| Crystal | Case | Theory | Remark | Result |
|---|---|---|---|---|
| Zn,O-codoped wurtzite GaN with 2.08% of the cation sites occupied by Zn and 2.08% of the anion sites by O | zero stress, one Ga47ZnN47O SQS supercell, coherent switching path through the planar layered-hexagonal structure | r2SCAN | the same calculation in r2SCAN+rVV10 missed its lab check; real films switch at far lower fields | E_c,int from the path's maximum slope, forward direction 38.4 MV/cm; ideal coercive field from the steepest point of the switching energy profile, backward 38.4 MV/cm |
| Rh(111) surface alloy with 25 at.% Zn in the outermost layer | - | r2SCAN+rVV10 | the slab's magnetism may be an artefact; the added element's arrangement is assumed | vacuum work function 5.07 eV |